Computed values

CrLi₄SiO₆ in C2 | r²SCAN+U shifted to the HSE06 gap | long-wavelength index of refraction 1.96 | high-frequency relative permittivity 3.85 | index of refraction at 589 nm 2.06 | long-wavelength birefringence 0.189 | birefringence Δn at 589 nm 0.275 | direct optical absorption onset E$_{onset}$ at 1 μm⁻¹ 2.44 eV